First-principles data

r2SCAN meta-GGA predicts that hexagonal MoP [P63/mmc] has an E_f of -0.65 eV atom⁻¹. HSE06 hybrid DFT predicts that cation-ordered rock-salt Li3NbO4 has an E_f of -2.50 eV atom⁻¹. r2SCAN+rVV10 predicts that HfBe2 [P63/mmc] has a V/N of 13.0 Å³/atom. DD-r2SCANH gives cubic K2NiH6 [Fm-3m] a calculated energy gap of 6.33 eV.